monoclinic Zr₅ScN₆(001) in C2/m, #12, terminated by a half-occupied layer of ScZr₂ over 3 N / r2SCAN meta-GGA / work function φ: 3.46 eV
cubic BAs(100), terminated by a half-occupied layer of As over B / r2SCAN meta-GGA / work function φ: 5.05 eV